Simulation summary

We ran PBEsol on HSE06 geometries on a complex of titanium substituting for zirconium and fluorine substituting for oxygen in monoclinic ZrO2 (#14) (charge -1, spin 1, on the O site with 3 Zr at a mean 2.09 Å, about C1 symmetry, nucleus: O with 3 Zr at 2.12 to 2.20 Å and 1 Ti at 2.29 Å, 2.29 Å from the atom with the most spin) and found that its a_iso(¹⁷O) is 2.12 MHz, its uniaxial hyperfine constant b of the oxygen-17 nucleus (A∥ = a + 2b) is 0.60 MHz and its integrated spin magnetization in the atom's Voronoi volume is 0.024 electrons.
When the gas-phase reaction MoCp2 + Si(OH)(OSiH3)3 → MoH(OSi(OSiH3)3)Cp2 (second reactant: a molecular model of a lone silanol; surface modeled: silica) is calculated with ωB97X-D3(BJ), the entropy change from separated reactants to the triplet-path TS at 298 K and 1 bar is -211.7 J/(mol K) and the zero-point energy contribution to the activation enthalpy relative to the separated reactants on the triplet pathway is -0.9 kJ/mol.
When SiH2I2* dissociation to SiHI2* and H* on N(CH3)2-precovered (3.7 nm⁻²), Si-terminated C54-TiSi2(111) (1.36 nm² of surface per periodic cell) is calculated with harmonic transition-state theory on optB88-vdW//rev-vdW-DF2 (remark: the same calculation in rev-vdW-DF2 missed its lab check on clean surfaces' barriers; it may split as it lands), the log10(kf/s⁻¹) at 200 °C is 3.4, the log10(kf/s⁻¹) at 300 °C is 5.2 and the log10(kf/s⁻¹) at 400 °C is 6.4.
When an F atom (in C4F6; bonded to C; one of 6 alike) of reacted hexafluorobutadiene (turned into C4H4F6N2 (with H4N2 from the slab, on Si)) on NH2/H-terminated Si(100)-(2×1) (one of each per dimer, all NH2 on the same side of the dimer row) (adsorbed at a surface density of 0.85 × 10¹⁴ per cm²) is calculated with r2SCAN ΔSCF on r2SCAN+rVV10 geometries (remark: its lab check passed, but had no case like this; other products may be lower), the F 1s binding energy (referenced to the vacuum level of the adsorbate-free surface, calibrated to one measured line) is 690.99 eV.
We ran r2SCAN+rVV10 on the band of the bend of NH bonded to two Si (the lower in wavenumber of 2 such; one mode per cell) at the reacting site before the step N-H* + N-Hf(NH2)3* → (N)2Hf(NH2)2* + NH3 (earlier: HfCl4 binds at N-H and loses Cl as HCl, then NH3 replaces the grafted group's Cl with NH2, releasing HCl (three times)) on β-Si3N4(0001) covered with NH2 (6.0 nm⁻²) and NH (6.0 nm⁻²) (cell covering 1.5 square nanometres) (remark: such values missed their lab check in r2SCAN+rVV10) and found that its harmonic frequency ω is 1187 1/cm and its harmonic frequency with H replaced by D is 1015 1/cm.
When Cd on Ga's site next to a vacancy of N in wurtzite GaN (P63mc) (charge +1, spin 1/2, about Cs symmetry, nucleus: N with 4 Ga at 1.90 to 1.97 Å, 3.65 Å from the atom with the most spin, mean of 2 alike) is calculated with HSE06 hybrid DFT (remark: this charge is never the stable one), the ¹⁴N isotropic hyperfine coupling constant is 4.38 MHz, the axial part b of the ¹⁴N hyperfine interaction (A∥ = a_iso + 2b) is 1.61 MHz, the e²Qq/h (¹⁴N) is 0.70 MHz, the ηQ is 0.42, the integrated spin magnetization in the atom's Voronoi volume is 0.030 electrons and the PAW-sphere s spin population of the atom is 0.002 electrons.
When a gain peak (mostly the O-H stretch of hydrogen-bonded OH bonded to two Hf; the higher in wavenumber of 2 such) in the infrared difference spectrum (after less before, reacting groups only, field normal to the surface, 20 cm-1 line width) of the step O-H* + (O)2HfCl2* → (O)3HfCl* + HCl (earlier: HfCl4 binds at O-H and loses Cl as HCl, then the grafted group loses Cl as HCl to another O-H; one surface proton had also moved) on hydroxylated m-HfO2(001) with 7.6 bridging OH/nm² (cell covering 1.1 square nanometres) is calculated with r2SCAN+rVV10 (remark: not checked against measurements; the product may have lower forms), the IR intensity gain per cell, expressed as a single line of equal peak height is 4.1 km/mol.
When W_i in amorphous Si3N4 (total charge +1, sample mean over the set of cells) is calculated with HSE06 on r2SCAN geometries (remark: not checked against measurements; a learned potential made the glass; charge or spin leaves the guest in some cells; an electronic state is unsure; a saddle is unconfirmed; the guest binds to a flaw of the glass in some cells; the glass settles at the lowest site, which raises the barrier), the Em for migration 10 Å away from the lowest-energy site is 5.00 eV.
We ran r2SCAN meta-GGA on an In atom (bonded to 6 O; 2.78 Å from the defect) at interstitial H (charge +1; as a hydroxyl; nearest metals In at 2.6 Å, In at 2.6 Å, In at 2.6 Å, In at 2.7 Å and In at 2.8 Å) in amorphous In2O3 (remark: not checked against measurements; a learned potential made the glass; without the cell's charged background, about 0.2 eV higher per unit of positive charge; with the core hole its sign may differ) and found that its initial-state In 1s core-level binding energy shift relative to the In average in the defect-free film is -0.04 eV and its change in the atom's initial-state In 1s binding energy on introducing the defect is 0.28 eV.
We ran rev-vdW-DF2 on AlH(N(CH3)2)2 adsorbed on Al/Ru-terminated RuAl(110) (remark: this method missed its lab check on binding energies) and found that its harmonic Gibbs free energy of adsorption at 10 Pa and 200 °C is -2.02 eV, its harmonic Gibbs free energy of adsorption at 10 Pa and 300 °C is -1.70 eV and its harmonic Gibbs free energy of adsorption at 10 Pa and 400 °C is -1.39 eV.
We ran B2GP-PLYP-D3(BJ)//ωB97X-D3(BJ) on the gas-phase dissociative ionization e⁻ + NbO(OH)(OiPr)2 → Nb(OH)(OiPr)2⁺ + O + 2 e⁻ (remark: not checked against measurements) and found that its thermodynamic threshold (T = 0 K) is 13.47 eV.
When vanadium substituting for aluminum in AlN (total magnetization (μB): 0 for q = +2, 1 for q = +1) is calculated with HISS (remark: such values missed their lab check), the Eem for electron capture at q = +2 (vertical, if radiative) is 4.36 eV, the vertical absorption energy for exciting an electron from the defect at charge +1 to the conduction band is 6.12 eV, the vertical emission energy for radiative capture of a hole by the defect in charge state +1 is 0.49 eV and the Franck-Condon photoionization energy for hole release from charge +2 is 2.26 eV.
We ran PBEsol on HSE06 geometries on interstitial H (charge +1; 5.1 Å into the amorphous ZrO2 from the interface; nearest its centre are H at 0.0 Å, O at 1.0 Å and O at 2.0 Å) in a stack of a-ZrO2/a-Al2O3 stack (remark: atoms' shifts narrowly missed their lab check; one small model of the interface; includes a wider rearrangement of the stack) and found that its defect-induced initial-state O 1s binding-energy shift averaged over 2 atoms 2.8 Å from the defect center is 0.06 eV, its initial-state Zr 3d BE with the defect minus that without it, for one atom 2.9 Å from the defect center is 0.10 eV, its initial-state O 1s BE with the defect minus that without it, for one atom 3.2 Å from the defect center is 0.09 eV, its defect-induced initial-state Zr 3d binding-energy shift averaged over 2 atoms 3.3 Å from the defect center is 0.06 eV, its initial-state ΔBE(O 1s) due to the defect (single atom, lower ΔBE of 2 site types 3.5 Å from defect center) is 0.03 eV and its defect-induced O 1s BE shift without final-state effects (one atom 3.5 Å from the defect center, higher signed value of the 2 site types there) is 0.22 eV.
When technetium substituting for aluminum in sapphire (Al2O3) (most stable geometry for each charge state) is calculated with DD-r2SCAN (remark: the supercell may bias an open shell's anisotropy; not checked against measurements), the ∂E^f/∂ε_biax, (001) plane, tensile ε > 0, q = +1, EF = VBM is -109 meV/% and the rate of change of formation energy with axial tensile strain, stress applied along [100] only, charge +1, electron chemical potential at the valence band maximum is -39 meV/%.
We ran PBEsol on HSE06 geometries on Y on Zr's site next to a vacancy of O in ZrSiO4 (I41/amd) (charge 0, spin 1/2, about Cs symmetry, nucleus: O with 1 Si at 1.62 Å, 1 Zr at 2.12 Å and 1 Y at 2.34 Å, 3.53 Å from the atom with the most spin, mean of 2 alike) (remark: this charge is never the stable one) and found that its a_iso(¹⁷O) is -3.47 MHz, its uniaxial hyperfine constant b of the oxygen-17 nucleus (A∥ = a + 2b) is -1.77 MHz, its ¹⁷O CQ is -2.87 MHz and its integrated spin magnetization in the atom's Voronoi volume is 0.020 electrons.
We ran binary-encounter-Bethe (BEB) theory on Hartree-Fock orbitals with an ωB97M-V threshold on gaseous AsH2(NHMe) (name: (methylamino)arsine) (remark: not checked against measurements) and found that its total electron-impact ionization cross section at 10 eV is 0.130 Å².